Q: What does rVV10 give for orthorhombic ordered VW₀.₅Mo₀.₅Te₄ (space group #25)?
A: The density of states within about 0.4 eV of the Fermi level is 0.570 states/eV per atom and the largest spin moment on one atom is 0.741 μB.